First-principles data

Crystal & Space group & Case & Theory & Remark & Surface energy [J/m2] \\
\hline
(010)-oriented LiB$_{6}$C surface & Amm2, orthorhombic & - & r²SCAN & - & 2.31 \\
(331)-oriented LaAcCoAlO$_{6}$ surface & F$\bar{4}$3m, cubic & no spin & r²SCAN & may be polar & 2.00 \\